Calculated properties

Task: estimate the r²SCAN+D3(BJ)-ATM result for the (10-10) face of Al3 Ga2 Pt1 Sc3 [P-62m] (17.3 Å thick film).
Answer: calculated energy band gap 0.0 eV

Task: estimate the r2SCAN result for the (010) face of Co3 Fe1 Pd3 [Imm2] (8.9 Å thick film).
Answer: calculated energy band gap 0.0 eV

Q: What does PBEsol+D3(BJ) give for the (110) face of Li2 Si1 Zn1 [F-43m] (8.5 Å thick film)?
A: The calculated energy band gap is 0.0 eV.

Q: What does HSE06 give for SrMoWS6 [C2]?
A: The calculated energy band gap is 1.2 eV.

Task: estimate the PBEsol result for the (100) surface of Cd2Hg2ZnSe5 [I-4m2] (4.2 Å film).
Answer: calculated energy band gap 1.4 eV

Q: What does r²SCAN+rVV10 give for the (100) face of Ag3 Mn1 Se4 [I-42m] (8.8 Å thick film)?
A: The calculated energy band gap is 0.0 eV.

Q: What does optPBE-vdW give for the (101) face of Ni2 Si3 Ti1 [I4/mmm] (7.3 Å thick film)?
A: The calculated energy band gap is 0.0 eV.

Q: What does r2SCAN give for Ta4 W5 [I4/mmm]?
A: The calculated energy band gap is 0.0 eV.